compound & space group & system & method & remark & result \\
\hline
loss of H⁺ from the C$_{2}$H$_{5}$N$_{4}$⁺ cation to give neutral C$_{2}$H$_{4}$N$_{4}$ in water & - & ligand, in any protonation state: 3-amino-1,2,4-triazole & PBE0-D3(BJ)/SMD//B3LYP-D4 with no outer waters and a literature proton hydration energy & the same calculation in ωB97M-V/SMD missed its lab check; the method's mean absolute error on like measurements is 3.8 log units & acidity constant pK_a at 25 °C 5.2 \\
t-Hf$_{0.5}$Zr$_{0.5}$O$_{2}$ (space group P42/nmc) with uncompensated vacancies on 3.12% of the O sublattice & - & σ = 0, single SQS configuration, Hf$_{16}$Zr$_{16}$O$_{62}$ & LDA & not checked against measurements & calculated band gap (counting any defect levels) 0.92 eV \\
W & Im$\bar{3}$m, no. 229 & fully relaxed (110)[001] shear deformation & r²SCAN & - & separation of the neighboring tungsten atoms pulled apart most when sheared to 0% strain 2.743 Å; separation of the neighboring tungsten atoms pulled apart most when sheared to 1.4% strain 2.761 Å; separation of the neighboring tungsten atoms pulled apart most when sheared to 3.5% strain 2.791 Å; separation of the neighboring tungsten atoms pulled apart most when sheared to 7% strain 2.846 Å; separation of the neighboring tungsten atoms pulled apart most when sheared to 10.5% strain 2.907 Å; separation of the neighboring tungsten atoms pulled apart most when sheared to 14% strain 2.972 Å \\
chlorine-passivated silicon (111) surface & - & reaction AsH3(g) + Cl* → AsH2* + HCl(g) (exchange with a surface group; the two bonds swap partners) at a surface Si atom, slab area 1.15 nm² per cell & RPBE//r²SCAN+rVV10 & not checked against measurements & activation energy E$_{a}$ measured from the adsorbed state 3.25 eV; TS energy relative to isolated reactants 3.32 eV; reverse barrier from the adsorbed products 2.77 eV; overall barrier E$_{b}$ (biggest climb from any state to a downstream state, up to and including desorption) 3.32 eV \\
gaseous BCl2Br & - & name: bromodichloroborane & r²SCAN-D4//ωB97X-D3(BJ) & this method's mean absolute error is over its lab check's limit & vertical ionization potential 10.60 eV \\
aqueous reaction HF + H16Si10 (SMILES [SiH2]1[SiH]2[SiH2][SiH]3[SiH2][SiH]1[SiH2][SiH]([SiH2]2)[SiH2]3) → H15FSi10 (SMILES F[Si]12[SiH2][SiH]3[SiH2][SiH]([SiH2][SiH]([SiH2]3)[SiH2]1)[SiH2]2) + H2 & - & 1 M undissociated species in pure water, implicit solvent only & ωB97M-V/SMD//B3LYP-D4 & checked against only a few measurements; the continuum hydrates HF too weakly & Gibbs free energy change for the reaction at 25 °C -69.2 kJ mol⁻¹; electronic energy difference ΔE$_{el}$ (products minus reactants) -64.9 kJ mol⁻¹ \\
amorphous Si$_{3}$N$_{4}$ with 4.3×10¹⁴ cm⁻² NH$_{2}$ and 4.3×10¹⁴ cm⁻² NH & - & bis(diethylamino)silane adsorbed, simulation cell cross-section 2.33 nm² & transition-state theory on r²SCAN+rVV10 & not checked against measurements; one patch of a glass that a learned potential made; the slab has a lower form & Arrhenius E$_{des}$ for intact molecular desorption at 250 °C 0.80 eV; log10 of the frequency factor for molecular desorption in s⁻¹ at 250 °C 18.9; log10 of the molecular desorption rate constant in s⁻¹ at 150 °C 9.3; log10 of the molecular desorption rate constant in s⁻¹ at 250 °C 11.2; log10 of the molecular desorption rate constant in s⁻¹ at 350 °C 12.4 \\
SiClF* → SiCl* + F* on the Si-terminated tetragonal WSi$_{2}$(112) surface & - & - & harmonic transition-state theory on rev-vdW-DF2 & this method missed its lab check on barriers & lg(k$_{fwd}$/s⁻¹) at 200 °C 5.0; lg(k$_{fwd}$/s⁻¹) at 300 °C 6.4; lg(k$_{fwd}$/s⁻¹) at 400 °C 7.3; lg(k$_{rev}$/s⁻¹) at 300 °C, site-normalised, unit coverages 4.3 \\
cubic AlAs & - & C at the As position, charge -1, atom: Al with 1 C at 2.01 Å and 3 As at 2.53 Å, 2.0 Å from the defect & r²SCAN ΔSCF & such values missed their lab check, which had only other elements & Al 2p binding energy shift with respect to the pristine bulk -0.28 eV; initial-state contribution to the Al 2p core-level shift relative to the perfect crystal -0.38 eV; core-hole screening component of the aluminum 2p XPS chemical shift vs. the defect-free crystal 0.10 eV \\
gas-phase reaction AlH2(hfac) → Al(hfac) + H2 & - & hfac: hexafluoroacetylacetonate & transition-state theory on ωB97M-V with Lindemann falloff & this method missed its lab check on main-group rates; the program warned about an electronic state & log10 of the pressure-dependent rate constant in s⁻¹ at 300 °C and 100 Pa of N$_{2}$ -16.2 \\
non-crystalline In-Zn oxide of metal composition In:Zn = 1:3 & - & 11 non-hydroxyl O atoms (those within 4 Å of the defect) at interstitial H (charge -1; as a hydroxyl; nearest metals In at 2.3 Å, Zn at 2.4 Å, Zn at 2.6 Å, In at 2.7 Å and Zn at 2.7 Å) & r²SCAN & not checked against measurements; a learned potential made the glass; it may ionize in a larger cell; metals trap two of the electrons, and in HSE06 such forms are almost never as stable as charge +1; without the cell's charged background, about 0.2 eV higher per unit of positive charge & mean initial-state ΔE$_{B}$(O 1s) relative to the same atoms with no defect 0.16 eV \\
non-crystalline In-Ga oxide of metal composition In:Ga = 3:1 & - & O atom (bonded to 4 In; 3.56 Å from the defect) at an O vacancy (charge +2; the missing O was bonded to 3 In; nearest metals In at 2.2 Å, In at 2.3 Å, In at 2.3 Å, In at 3.6 Å and In at 3.6 Å) & r²SCAN & not checked against measurements; a learned potential made the glass; without the cell's charged background, about 0.2 eV higher per unit of positive charge; with the core hole its sign may differ & initial-state contribution to the O 1s binding energy shift from the average over O atoms in the defect-free film 0.21 eV; defect-induced initial-state shift in the O 1s binding energy of the same atom 0.08 eV \\
V_O–Cl complex near the a-SiO$_{2}$/a-InGaZnO$_{4}$ interface, model 2 & - & 0.5 Å deep in a-InGaZnO$_{4}$, measured from interface 1 & HSE & one site in one model; shallow levels aren't counted; includes a wider rearrangement of the stack & charge state stable throughout the band gap of amorphous InGaZnO$_{4}$ 1 e \\
gaseous W(iBu)Cl5 & - & - & PBE0-D3(BJ) & - & dipole moment 4.58 D; HOMO level -7.64 eV; calculated H-L gap 3.24 eV; ZPVE 337.5 kJ mol⁻¹; standard molar entropy S°_m(298 K) 510 J/(mol K); harmonic IR peak position of the most intense band 376 cm⁻¹ \\
diamond-cubic Ge & Fd$\bar{3}$m, no. 227 & Si on a lattice site, neutral charge state & GGA-PBEsol & the host's gap nearly or wholly closes in this functional & isotropic on-site force constant of Si 11.5 eV/Å² \\
MgO(100) (initially clean) + 5.7 HF(ads) per nm² & - & removal of one surface atom as H2O(g), 1.41 nm^2 surface supercell & RPBE//r²SCAN+rVV10 & not checked against measurements; a rebuilt layer, which a real surface needn't reach; an upper bound & energy cost of removal at the easiest site found, with any ligands abstracted from the surface 2.78 eV \\